DFT results

1. aluminum arsenide (AlAs) in F-43m, in biaxial tension in (100), equal strains in the plane, free along its normal: r2SCAN meta-GGA d(Al–As) of the most stretched bond at biaxial strain ε = 22% 2.661 Å, d(Al–As) of the most stretched bond at biaxial strain ε = 24% 2.671 Å